Simulation summary

crystal  space group  method  result
BaRhGa4  Pmma, No. 51  r2SCAN  stiffness matrix element C44 31.7 GPa; stiffness matrix element C55 19.8 GPa; stiffness matrix element C66 51.6 GPa
La3Ni7Ga2  R-3m, No. 166  r2SCAN  stiffness matrix element C11 164 GPa; stiffness matrix element C12 80.5 GPa; stiffness matrix element C13 83.2 GPa; stiffness matrix element C33 191 GPa; stiffness matrix element C44 42.7 GPa; stiffness matrix element C14 12.3 GPa
Ca3Cr3(PO4)4  P-1, No. 2  r2SCAN+U  stiffness matrix element C45 -2.4 GPa; stiffness matrix element C46 3.0 GPa; stiffness matrix element C56 -4.4 GPa
Zr2Pt9Au  P4/mmm  r2SCAN  stiffness matrix element C11 312 GPa; stiffness matrix element C12 200 GPa; stiffness matrix element C13 191 GPa; stiffness matrix element C33 313 GPa; stiffness matrix element C44 93.8 GPa; stiffness matrix element C66 112 GPa
MgZr2Rh3  Cmmm, No. 65  r2SCAN  stiffness matrix element C11 216 GPa; stiffness matrix element C12 111 GPa; stiffness matrix element C13 144 GPa; stiffness matrix element C22 217 GPa; stiffness matrix element C23 154 GPa; stiffness matrix element C33 199 GPa
Ba2Ca2As2O  I4/mmm, No. 139  r2SCAN+rVV10  stiffness matrix element C11 109 GPa; stiffness matrix element C12 33.7 GPa; stiffness matrix element C13 22.4 GPa; stiffness matrix element C33 91.8 GPa; stiffness matrix element C44 24.1 GPa; stiffness matrix element C66 54.8 GPa
Au3Sb2F18  P2_1/c, No. 14  r2SCAN+rVV10  stiffness matrix element C11 48.2 GPa; stiffness matrix element C12 23.0 GPa; stiffness matrix element C13 12.9 GPa; stiffness matrix element C22 40.3 GPa; stiffness matrix element C23 20.0 GPa; stiffness matrix element C33 69.0 GPa
Nb4GaC2  Cmcm, No. 63  r2SCAN  stiffness matrix element C11 343 GPa; stiffness matrix element C12 178 GPa; stiffness matrix element C13 159 GPa; stiffness matrix element C22 299 GPa; stiffness matrix element C23 181 GPa; stiffness matrix element C33 341 GPa
CrRh  Pmma  r2SCAN  stiffness matrix element C11 333 GPa; stiffness matrix element C12 78.8 GPa; stiffness matrix element C13 99.4 GPa; stiffness matrix element C22 321 GPa; stiffness matrix element C23 123 GPa; stiffness matrix element C33 336 GPa
C11H12O5S  P-1  r2SCAN+rVV10  stiffness matrix element C45 -0.4 GPa; stiffness matrix element C46 1.8 GPa; stiffness matrix element C56 -0.5 GPa
Ag2SnSe3  Cmc2_1, No. 36  r2SCAN+rVV10  stiffness matrix element C44 8.6 GPa; stiffness matrix element C55 9.7 GPa; stiffness matrix element C66 9.2 GPa
K2B4O5(OH)4·H2O  P-1, No. 2  r2SCAN  stiffness matrix element C11 59.9 GPa; stiffness matrix element C12 22.9 GPa; stiffness matrix element C13 24.7 GPa; stiffness matrix element C22 56.0 GPa; stiffness matrix element C23 19.4 GPa; stiffness matrix element C33 56.2 GPa